Task: estimate the PBEsol result for rhombohedral TlAsF6 (thallium hexafluoroarsenate) (R-3m).
Answer: calculated band gap 4.7 eV

Task: estimate the HSE06 result for orthorhombic Mg2Ni4AsP3 (Amm2) (+3.6% shear, axes [100] and [001]).
Answer: calculated band gap 0.0 eV

Task: estimate the HLE16 result for AlBN2 (Pm).
Answer: calculated band gap 2.3 eV

Task: estimate the PBEsol+DMFT result for orthorhombic Fe2BiSbO8 (Immm) ([100] axis strained uniaxially by +0.8%).
Answer: calculated band gap 1.0 eV